Computed values

We ran PBEsol on a vanadium atom occupying a niobium lattice site in NbSi2C3 (I-4m2) (1/5 substitution) and found that its cell length a is 3.149 Å, its unit-cell parameter c is 13.81 Å, its avg. dopant–NN distance (4 neighbors) is 1.982 Å and its lattice volume change on a per-atom basis is -1.438 %.
We ran LDA on an iron atom occupying a gallium lattice site (site 1 of 3) in gallium aluminum arsenide (Ga3Al2As5) (Cm) (1/9 substitution) (remark: doubtful: the moment doesn't fit the electron count, so bands are partly filled on this k-mesh) and found that its calculated electronic gap between occupied and empty levels is 0.000 eV.
We ran PBE on a neutral lutetium antisite on the iridium site in Lu2IrAgBi2 intermetallic (R3m) (relative to the pure elements, supercell of 24 atoms) and found that its defect formation enthalpy ΔH_f is 4.03 eV.
We ran LDA on an ultrathin sheet of Ti2CTe2 (I4/mmm) (2-layer stack) and found that its density of states N(E) averaged over approximately E_F ± 0.2 eV is 0.803 states/eV per atom.
When NaLiSb2Se4 (010) (Cm) (8.6 Å slab) is calculated with PBEsol, the calculated lowest direct band-gap energy E_dir is 0.380 eV.
We ran PBEsol on the (101) surface of BaFe2P2 (I4/mmm) (7.2 Å film) (remark: doubtful) and found that its E_surf is 1.67 J m-2.
When a sheet of InTe is calculated with HSEsol, the ionization potential is 5.95 eV.
We ran r2SCAN+rVV10 on Mg6As2BiSb (Fmm2) (remark: doubtful) and found that its directionally averaged hole effective mass (harmonic mean) is 0.397 m_e.